Crystal  System  Method  Remark  Result
NH₂ adsorbate on the clean (111) surface of rhodium  molecular adsorption, coverage 1.01 nm⁻²  r2SCAN+rVV10  this method missed its lab check  binding energy to the surface (negative if bound) -3.03 eV
SiF₃CH₃ on Si-terminated tetragonal MoSi₂(112) with 14.5 preadsorbed F atoms per nm²  A = 1.24 nm²  RPBE//rev-vdW-DF2  the same calculation in rev-vdW-DF2 missed its lab check on clean surfaces; the surface itself rearranges; the layer rearranges into a lower form than its reference; an adsorbed state may be short-lived; may include a further rebuilding of the surface  ΔE_ads (negative for stable adsorption) 0.12 eV; change in adsorbate binding energy from the clean surface (positive = weakened, negative = strengthened) 0.01 eV
SiH₂Cl₂ on the Si-terminated (021) facet of TiSi₂ in the C49 structure (axis convention a < c < b)  -  r2SCAN+rVV10//rev-vdW-DF2  the same calculation in rev-vdW-DF2 missed its lab check; some starts fell apart, so it may be short-lived  ΔE_ads (negative for stable adsorption) -0.33 eV; ΔE_form with HCl, SiH₄ and H₂ gases as the energy reference -2.00 eV
PCl₃/β-Si₃N₄(0001) adsorption system with site densities of 6.0 per nm² for NH₂ and 6.0 per nm² for NH  molecular adsorption, coverage 0.67 nm⁻²  ωB97M-V//r2SCAN+rVV10  not checked against measurements  binding energy to the surface (negative if bound) -0.82 eV
TiCl4 adsorbed on GaN(10-10), with one F on each top Ga and one H on each top N  coverage 1.01 per nm², intact  rev-vdW-DF2//r2SCAN+rVV10  not checked against measurements; at best metastable, as a reacted form is lower in r2SCAN+rVV10  binding energy to the surface (negative if bound) -0.79 eV
SnCl₄ on a Si(100)-(2×1) slab whose dimer atoms each carry one H  molecular adsorption, coverage 0.85 nm⁻²  RPBE-D3//r2SCAN+rVV10  not checked against measurements; at best metastable, as a reacted form is lower in r2SCAN+rVV10  binding energy to the surface (negative if bound) -0.34 eV
SiMe3Cl adsorbed on α-cristobalite SiO2(101) with 4.9 single silanols per nm²  molecular adsorption, coverage 0.61 nm⁻²  HSE06-D3//r2SCAN+rVV10  the same calculation in r2SCAN+rVV10 missed its lab check  binding energy to the surface (negative if bound) -0.66 eV
AlMe3 adsorbed on hydroxylated MgO(111), with 13.1 bridging OH per nm²  molecular adsorption, coverage 1.09 nm⁻²  ωB97M-V//r2SCAN+rVV10  not checked against measurements; counts from the monomer, though the vapour can be largely dimers  binding energy to the surface (negative if bound) -1.67 eV
GaMe3 adsorbed on aminated monoclinic HfO2(001), with 3.8 bridging NH2 and 3.8 bridging OH per nm²  molecular adsorption, coverage 0.95 nm⁻²  HSE06-D3//r2SCAN+rVV10  not checked against measurements; the surface is metastable, as it has a lower form  binding energy to the surface (negative if bound) -1.18 eV
AlMe2Cl adsorbed on hydroxylated monoclinic ZrO2(-111), with 2.3 terminal OH, 2.3 bridging OH and 2.3 H2O per nm²  molecular adsorption, coverage 0.75 nm⁻²  HSE06-D3//r2SCAN+rVV10  not checked against measurements; counts from the monomer, though the vapour can be largely dimers; a bond of the surface opens  binding energy to the surface (negative if bound) -2.36 eV
TiF4 adsorbed on bare TiN(100)  coverage 0.86 per nm², intact  r2SCAN+rVV10  this method missed its lab check  binding energy to the surface (negative if bound) -3.66 eV
SiH₂Cl₂/H:4H-SiC(0001), with each top-layer Si bonded to a single H  molecular adsorption, coverage 1.02 nm⁻²  rev-vdW-DF2//r2SCAN+rVV10  not checked against measurements  binding energy to the surface (negative if bound) -0.24 eV